Computed values

## amorphous mixed oxide of indium, gallium and zinc in the atomic proportions 2:1:3, Zn atom (bonded to 5 O at 1.95 to 2.41 Å), no defects, quench #4
HSE06 on r2SCAN geometries results
remark: such values missed their lab check; a learned potential made the glass
nuclear quadrupole coupling constant C_Q of ⁶⁷Zn: 17.2 MHz

## amorphous Ga-Zn-O with Ga:Zn = 1:2, Zn atom (bonded to 4 O at 1.87 to 2.25 Å), no defects, quench #7
HSE06 on r2SCAN geometries results
remark: such values missed their lab check; a learned potential made the glass
nuclear quadrupole coupling constant C_Q of ⁶⁷Zn: 41.5 MHz